DFT results

With B2GP-PLYP-D3(BJ)//ωB97X-D3(BJ), we obtain for dissociative electron attachment to gas-phase CF2ICF2I yielding CF2I⁻ + CF2I (parent molecule: tetrafluoro-1,2-diiodoethane) (remark: not checked against measurements) a thermochemical threshold energy at 0 K of 1.18 eV.
With r2SCAN-D4//ωB97X-D3(BJ), we obtain for the gas-phase dissociative ionization e⁻ + CuCl(thf) → Cu(thf) + Cl⁺ + 2 e⁻ (thf: tetrahydrofuran) (remark: not checked against measurements) a thermochemical threshold energy at 0 K of 17.95 eV.
Calculations on gas-phase negative ion formation via e⁻ + CH2F2 → CHF2⁻ + H with ωB97M-V//ωB97X-D3(BJ) (remark: not checked against measurements) yield a thermochemical threshold energy at 0 K of 3.54 eV.
Calculations on the polar dissociation of an isolated SiHFClBr molecule to SiFClBr⁺ and H⁻ by electron impact with CCSD(T)//ωB97X-D3(BJ) (remark: not checked against measurements) yield a thermochemical threshold energy at 0 K of 11.26 eV.
Calculations on the gas-phase ion-pair formation e⁻ + GeCl2Br2 → GeClBr2⁺ + Cl⁻ + e⁻ with ωB97M-V//ωB97X-D3(BJ) (remark: not checked against measurements) yield a thermochemical threshold energy at 0 K of 8.33 eV.
Calculations on gas-phase negative ion formation via e⁻ + CrBr3 → CrBr2⁻ + Br with ωB97M-V//ωB97X-D3(BJ) (remark: not checked against measurements) yield a thermochemical threshold energy at 0 K of -0.69 eV.
With CCSD(T)//ωB97X-D3(BJ), we obtain for dissociative electron capture by gaseous InH(NH2) to give In(NH2) + H⁻ (remark: not checked against measurements) a thermochemical threshold energy at 0 K of 0.29 eV.
With B2GP-PLYP-D3(BJ)//ωB97X-D3(BJ), we obtain for the gas-phase dissociative ionization e⁻ + Ge(CH2SiMe3)Cl3 → Ge(CH2SiMe3)Cl2⁺ + Cl + 2 e⁻ (remark: not checked against measurements) a thermochemical threshold energy at 0 K of 11.10 eV.
Calculations on the polar dissociation of an isolated C2H molecule to CH⁺ and C⁻ by electron impact (parent molecule: ethynyl radical) with CCSD(T)//ωB97X-D3(BJ) (remark: not checked against measurements) yield a thermochemical threshold energy at 0 K of 16.86 eV.
Calculations on the polar dissociation of an isolated CHClBrI molecule to CHBrI⁺ and Cl⁻ by electron impact with B2GP-PLYP-D3(BJ)//ωB97X-D3(BJ) (remark: not checked against measurements) yield a thermochemical threshold energy at 0 K of 7.42 eV.
Calculations on the TiCl3⁺ + Cl + 2e⁻ channel in electron ionization of gaseous TiCl4 with r2SCAN-D4//ωB97X-D3(BJ) (remark: not checked against measurements) yield a thermochemical threshold energy at 0 K of 12.82 eV.
With B2GP-PLYP-D3(BJ)//ωB97X-D3(BJ), we obtain for gas-phase negative ion formation via e⁻ + WClBr → WBr⁻ + Cl (remark: not checked against measurements; a ground state's spin is unsure) a thermochemical threshold energy at 0 K of 2.99 eV.
With r2SCAN-D4//ωB97X-D3(BJ), we obtain for the gas-phase ion-pair formation e⁻ + MoO2(NEtMe) → MoO2⁻ + NEtMe⁺ (rearranged) + e⁻ (remark: not checked against measurements) a thermochemical threshold energy at 0 K of 7.18 eV.
With r2SCAN-D4//ωB97X-D3(BJ), we obtain for the ZrF2(OH)⁺ + F + 2e⁻ channel in electron ionization of gaseous ZrF3(OH) (remark: not checked against measurements) a thermochemical threshold energy at 0 K of 13.99 eV.
Calculations on the gas-phase dissociative ionization e⁻ + SeCl(OMe) → Se(OMe) + Cl⁺ + 2 e⁻ with B2GP-PLYP-D3(BJ)//ωB97X-D3(BJ) (remark: not checked against measurements) yield a thermochemical threshold energy at 0 K of 15.45 eV.
Calculations on the SbF2⁺ + H + 2e⁻ channel in electron ionization of gaseous SbHF2 with PBE0-D3(BJ)//ωB97X-D3(BJ) (remark: not checked against measurements) yield a thermochemical threshold energy at 0 K of 11.30 eV.
Calculations on the gas-phase ion-pair formation e⁻ + Zn(OiPr) → Zn⁺ + OiPr⁻ + e⁻ with CCSD(T)//ωB97X-D3(BJ) (remark: not checked against measurements) yield a thermochemical threshold energy at 0 K of 8.99 eV.
Calculations on the reaction MgCl(OH)(g) + e⁻ → MgCl(g) + OH⁻(g) with B2GP-PLYP-D3(BJ)//ωB97X-D3(BJ) (remark: not checked against measurements) yield a thermochemical threshold energy at 0 K of 2.84 eV.
Calculations on dissociative electron attachment to gas-phase SeH(vinyl) yielding C2H3⁻ and neutral SeH with PBE0-D3(BJ)//ωB97X-D3(BJ) (remark: not checked against measurements) yield a thermochemical threshold energy at 0 K of 2.58 eV.
Calculations on gas-phase negative ion formation via e⁻ + YF2 → YF⁻ + F with r2SCAN-D4//ωB97X-D3(BJ) (remark: not checked against measurements) yield a thermochemical threshold energy at 0 K of 6.02 eV.
With B2GP-PLYP-D3(BJ)//ωB97X-D3(BJ), we obtain for the gas-phase dissociative electron attachment e⁻ + Ti(NH2)(NMe2)2 → Ti(NMe2)2⁻ + NH2 (remark: not checked against measurements; spin-contaminated) a thermochemical threshold energy at 0 K of 3.96 eV.
With ωB97M-V//ωB97X-D3(BJ), we obtain for the gas-phase electron-impact dissociative ionization GeHCl + e⁻ → Cl⁺ + GeH + 2e⁻ (remark: not checked against measurements) a thermochemical threshold energy at 0 K of 17.02 eV.
Calculations on the gas-phase dissociative ionization e⁻ + CF3COMe → CF3CO + CH3⁺ + 2 e⁻ (parent molecule: 1,1,1-trifluoroacetone) with CCSD(T)//ωB97X-D3(BJ) yield a thermochemical threshold energy at 0 K of 13.60 eV.
Calculations on the reaction (CF3)2CHOH(g) + e⁻ → CF3CHOH(g) + CF3⁺(g) + 2e⁻ (parent molecule: hexafluoroisopropanol) with ωB97M-V//ωB97X-D3(BJ) yield a thermochemical threshold energy at 0 K of 12.76 eV.